Simulation summary

Ta<sub>2</sub>Se (P4/nmm), arsenic at the tantalum position (14-fold site), 1 in 16 by r²SCAN+D3(BJ) => lattice constant a 3.345 Å, lattice constant c 10.04 Å, mean distance from the doped site to its 14 nearest neighbours 3.016 Å, change in volume per atom 0.204 %
VSiSb (P4/nmm), molybdenum at the vanadium position, 1 in 8 by r²SCAN => lattice constant a 3.553 Å, lattice constant c 7.809 Å, mean distance from the doped site to its 9 nearest neighbours 2.724 Å, change in volume per atom 0.635 %